At the MACE-MPA-0 (machine-learned potential) level, Pd1 Zn2 Zr3 in P4mm, no. 99 shows a volume of 18.8 Å^3/atom. At the DFT-PBEsol level, Co3 Sc2 Zr1 in P4/mmm, no. 123 shows a volume of 15.0 Å^3/atom. At the DFT-r2SCAN level, KLi2As in R-3m shows a volume of 23.5 Å^3/atom. According to MACE-MPA-0 (machine-learned potential), Ba2 O4 Pd1 in Cmmm, no. 65 has a volume of 20.2 Å^3/atom.